Calculated properties

r²SCAN+DMFT at 600 K with a fixed double counting predicts that Mn$_{2}$Fe$_{3}$Al$_{4}$ in I4/mmm, tetragonal (double counting: fixed, bands: r2scan, kelvin: 600, wavelength: 5000) has a paramagnetic gap from the DMFT optics calculation of 0.0 eV, a reflectance at a wavelength of 5000 nm from dynamical mean-field theory of 85 %, an α$_{DMFT}$(λ = 5000 nm) of 30.3 per μm, a conductivity spectral weight from 0 to 0.5 eV in DMFT, normalised to its band-theory value of 57 %, a flat-surface solar absorptivity calculated by DMFT of 41.6 % and a visible light transmittance of a 10 nm metal film (DMFT) of 27 %. r²SCAN+DMFT at 600 K with a U on the anions gives Ti4N5 in I4/m (double counting: following, bands: r2scan, kelvin: 600, wavelength: 5000) a paramagnetic gap from the DMFT optics calculation of 0.0 eV, a reflectance at a wavelength of 5000 nm from dynamical mean-field theory of 92 %, an α$_{DMFT}$(λ = 5000 nm) of 31.0 per μm, a conductivity spectral weight from 0 to 0.5 eV in DMFT, normalised to its band-theory value of 92 %, an α$_{sol}$ (flat metal surface, DMFT) of 65.9 % and a visible light transmittance of a 10 nm metal film (DMFT) of 64 %.